At the LDA level, the (10-10) surface of intermetallic MgNi (P63/mmc, No. 194) (12.9 Å thick layer) shows an average DOS within approximately ±0.2 eV of the Fermi level of 0.621 states/eV per atom.
According to r²SCAN, a sheet of Sc2S3 has a lattice parameter a of 3.734 angstrom and a thickness t measured between outermost atomic centres of 5.842 angstrom.
At the r²SCAN level, the (101) surface of intermetallic Zr4PdAg (P4/mmm, No. 123) (12.6 Å thick layer) shows an average DOS within approximately ±0.2 eV of the Fermi level of 0.799 states/eV per atom.
According to r²SCAN, a neutral v_Mg center (next to 2 La, 10 Mg and 2 Sc) in intermetallic Mg6LaSc (P4/mmm, No. 123) (32-atom cell, μ_i = μ_i(pure element)) has an E_form of 1.11 eV.
According to SG4, a neutral Zn_Pd center (next to 4 Mo and 8 Pd) in intermetallic MoPd6Zn (P4/mmm, No. 123) (32-atom cell, μ_i = μ_i(pure element)) (remark: doubtful: it includes the strain energy of another functional's geometry) has an E_form of -0.06 eV.
At the LDA level, Al5PAsSb3 (R3m) shows an electron effective mass of 0.12 m_0.
At the r²SCAN level, a Zn_Cu center (site 1 of 3) in Cu3Mo2O9 (copper molybdenum oxide) (P-1, No. 2) (1 in every 6 substituted) shows a net spin magnetization integrated over the cell of 5 μ_B and a maximum site-projected spin moment of 0.679 μ_B.
At the HSE06 level, the (100) surface of Fe2Pd8Al (C2/m) (6.6 Å film) shows a calculated E_g of 0.00 eV.
At the r²SCAN+D3(BJ)+SOC level, the (100) surface of SrTeF6 (C2/m, No. 12) (8.9 Å thick layer) shows an E_surf of 0.13 J/m^2.
According to r²SCAN+rVV10, a sheet of HfTi2Se6 (hafnium titanium selenide) (P-31m, No. 162) (1-layer-thick film) has an electron affinity χ of 5.38 eV.
At the GAM level, the (100) surface of CsRbCaCl4 (cesium rubidium calcium chloride) (I4mm, No. 107) (5.3 Å thick layer) shows an E_vac − E_VBM of 6.34 eV.
According to LDA, a Pb_Si center in PtGaSi (platinum gallium silicide) (F-43m, No. 216) (1 in every 8 substituted) (remark: doubtful: it includes the strain energy of another functional's geometry) has a substitutional energy of 1.19 eV.
At the HSE12 level, the (010) surface of Hf3Ti2C2N3 (Imm2, No. 44) (4.5 Å thick layer) (remark: doubtful) shows an average DOS within approximately ±0.2 eV of the Fermi level of 0.174 states/eV per atom.
According to HISS, Ta3WC3 (tantalum tungsten carbide) (R3m, No. 160) has an average DOS within approximately ±0.4 eV of the Fermi level of 0.345 states/eV per atom.
According to PBEsol, a neutral Ta-on-Zr antisite in ZrTa2N4 (Cmcm) (42-atom cell) has an average DOS within approximately ±0.4 eV of the Fermi level of 0.340 states/eV per atom.
At the HSE06 level, a neutral Ge_Ta center (6-fold site) in Ti3Ta3Ge4 (titanium tantalum germanide) (C2, No. 5) (30-atom supercell) shows an average DOS within approximately ±0.4 eV of the Fermi level of 0.351 states/eV per atom.
At the rev-vdW-DF2 level, a neutral Ir_Sn center (site 2 of 3) in intermetallic Sr2Ir3AgSn4 (P-4m2, No. 115) (30-atom supercell) shows an average DOS within approximately ±0.4 eV of the Fermi level of 0.661 states/eV per atom.
At the MACE-MPA-0 (machine-learned potential) level, a Ba_La center in Th3P4-type La3Se4 (1 in every 12 substituted) shows a substitutional energy of 0.00 eV.
At the PET-MAD-S 1.6 (machine-learned potential) level, a H_N center in anti-NiAs-type niobium nitride (1 in every 18 substituted) shows a substitutional energy of 2.17 eV.
According to r²SCAN+D3(BJ), a neutral Te vacancy in a sheet of AlGeTe3 (40-atom cell) (remark: doubtful) has an E_vac − E_VBM of 5.56 eV.
According to HSE12, the (100) surface of LaSnSe (P4/nmm) (16.7 Å film) (remark: doubtful: it includes the strain energy of another functional's geometry) has an E_surf of 0.87 J/m^2.
At the r²SCAN+rVV10 level, Pb substituting for Ga in Zn2GaNO2 (Cmc21) (1 in 6) shows a maximum site-projected spin moment of 0.190 μ_B.
At the PBEsol+SOC level, intermetallic MgFeIr2 (Fm-3m, No. 225) shows a calculated E_g of 0.00 eV.
At the HSE06 level, a (100) film of RbIn4I5 (rubidium indium iodide) (approx. thickness: 11 Å, orientation: {310} (parent cubic basis), substitution: Tl for outermost In) shows a calculated E_g of 2.51 eV.
According to PBEsol+D3(BJ), the (001) surface of Rb2SrSnTe4 (rubidium strontium tin telluride) (I-42m, No. 121) (19.9 Å thick layer) has an electron affinity χ of 4.00 eV.
According to HISS, MgZn2S2Te (Imm2, No. 44) has a calculated E_g of 2.44 eV.
According to r²SCAN+SOC, a neutral Pd_Ir center (4-fold site) in intermetallic Y2Ir3PdGa4 (P-4m2, No. 115) (30-atom supercell) has an average DOS within approximately ±0.4 eV of the Fermi level of 0.538 states/eV per atom.
According to r²SCAN+D3(BJ)-ATM, a neutral v_Zn center (site 6 of 6) in ordered Hg0.25Zn0.75S (R3m, No. 160) (48-atom cell, μ_i = μ_i(pure element)) (remark: doubtful: it includes the strain energy of another functional's geometry) has an E_form of 4.26 eV.
At the TM level, a Hg_In center in InFeB2O6 (R-3, No. 148) (1 in every 7 substituted) (remark: not the ground state) shows a net spin magnetization integrated over the cell of 30 μ_B and a maximum site-projected spin moment of 4.019 μ_B.
According to PBEsol, TiCr3CuTe8 (titanium chromium copper telluride) (R3m, No. 160) has a magnetic moment per atom of 0.61 Bohr magnetons per atom.
According to r²SCAN+SOC, YRhPt (C2/m) has an average DOS within approximately ±0.4 eV of the Fermi level of 0.698 states/eV per atom.
According to HSE06, In2Al2N3P (Cmm2) has a calculated E_g of 0.35 eV.